{"compound": "HfTe2", "space_group": "P-3m1", "method": "DFT-LDA", "average DOS within approximately ±0.2 eV of the Fermi level [states/eV per atom]": 0.310, "avg. Fermi velocity v_F [10⁵ m/s]": 5.615}
{"compound": "HfZrSnSe6", "space_group": "P3m1", "system": "+2% biaxial strain in the (0001) plane, other dimensions held", "method": "PET-OMat-S+D3(BJ) (machine-learned potential)", "strain energy [meV/atom]": 8.678, "⟨σ_∥⟩ (tension positive) [GPa]": 2.705}
{"compound": "InBN2", "space_group": "P3m1", "method": "GGA-PBE", "remark": "doubtful", "mean clamped-ion dielectric constant": 8.340, "direction-averaged n(0)": 2.888}
{"compound": "AgSn", "space_group": "P63/mmc", "method": "r2SCAN meta-GGA", "remark": "without LO-TO splitting", "maximum zone-center phonon frequency (no LO-TO splitting) [cm^-1]": 183}
{"compound": "PtPdCo2Si4", "space_group": "Pm", "system": "uniaxially strained by -1% along [010]", "method": "GGA-PBEsol", "density of states at the Fermi energy [states/eV per atom]": 0.274}
{"compound": "HfSnS4", "space_group": "P-3m1", "system": "pressure: 1 GPa", "method": "LDA+SOC", "calculated lowest direct band-gap energy E_dir [eV]": 1.405}
{"compound": "Ca2SnZrO6", "space_group": "Fm-3m", "system": "pressure: 5 GPa", "method": "GGA-PBEsol", "a [Å]": 8.038, "mass density [g/cm³]": 4.938, "avg. NN distance r_NN [Å]": 2.169, "shortest center-to-vertex distance in the Zr coordination polyhedron [Å]": 2.021, "longest Zr bond length in the first coordination shell [Å]": 2.021, "relative volume change [%]": -2.795}
{"compound": "Mg2In2O5", "space_group": "C2/m", "method": "PBE0@PBE", "calculated band gap [eV]": 4.07}
{"compound": "SnGe3", "space_group": "P-3m1", "method": "GFN1-xTB (tight binding)", "minimum optical phonon frequency ω_min at the Γ point (imaginary modes negative) [cm^-1]": 29.36}
{"compound": "SnSi3C4", "space_group": "P3m1", "system": "+1% biaxial strain in the (0001) plane", "method": "vdW-DF-cx", "volume [Å³/atom]": 12.2}
{"compound": "VW2N3", "space_group": "R32", "system": "R32 order with 42% unlike pairs", "method": "GGA-PBE", "remark": "doubtful: it includes the strain energy of another functional's geometry", "E_rel (reference: R32 ordering, 67% unlike pairs) [meV/atom]": 15.64}
{"compound": "WMoSe2Te2", "space_group": "P-6m2", "method": "PBE+D3(BJ)", "volume [Å³/atom]": 21.9}